Computed values

| compound | case | method | remark | result |
|---|---|---|---|---|
| Si(100)-(2×1), with one NH2 and one H on each dimer, and every NH2 on the same side of the row | reaction N-H* + MgCp2 → N-Mg(C5H5)* + CpH (first ligand exchange), 1.18 nm² cell | transition-state theory on HSE06-D3(BJ)//r²SCAN+rVV10 | r2SCAN+rVV10 missed its lab check on barriers | log10 of the rate constant of crossing the barrier in s⁻¹ (from the adsorbed state, 100 °C) 2.4; log10 of the rate constant of crossing the barrier in s⁻¹ (from the adsorbed state, 200 °C) 4.7; log10 of the rate constant of crossing the barrier in s⁻¹ (from the adsorbed state, 300 °C) 6.1; log10 of the rate constant of crossing the barrier in s⁻¹ (from the adsorbed state, 400 °C) 7.2 |
| silanol-terminated SiO2(101) in the α-cristobalite structure, αOH = 4.9 OH/nm² (single silanols only) | reaction O-HfCl3* + OH → O-HfCl2(OH)* + Cl (ligand's substitution by a radical; following O-H* + HfCl4 → O-HfCl3* + HCl; the grafted Hf is bonded to one O and one OH of the surface), 1.63 nm² cell | transition-state theory on r²SCAN+rVV10 | not checked against measurements; a lower path may exist; an electron probably moves on adsorption; the products lie above the transition state; the saddle may be that of another motion; the surface has already gained unpaired spins | log10 of the rate constant of crossing the barrier in s⁻¹ (from the adsorbed state, 100 °C) 3.8; log10 of the rate constant of crossing the barrier in s⁻¹ (from the adsorbed state, 200 °C) 5.5; log10 of the rate constant of crossing the barrier in s⁻¹ (from the adsorbed state, 300 °C) 6.6; log10 of the rate constant of crossing the barrier in s⁻¹ (from the adsorbed state, 400 °C) 7.4 |
| otherwise clean Si(001)-2×1 | reaction SiH2* → SiH* + H* (decomposition of an adsorbed fragment; the group's H moves to a surface Si atom that is two bonds from its site) bridging the two atoms of one dimer (Ge and Ge), 2.36 nm² cell | transition-state theory on rev-vdW-DF2//r²SCAN+rVV10 | r2SCAN+rVV10 missed its lab check on barriers; the path was followed in a higher electronic state | log10 of the rate constant of crossing the barrier in s⁻¹ (400 °C) 6.7; log10 of the rate constant of crossing the barrier in s⁻¹ (600 °C) 8.1; log10 of the rate constant of crossing the barrier in s⁻¹ (800 °C) 9.0; log10 of the rate constant of crossing the barrier in s⁻¹ (1000 °C) 9.6 |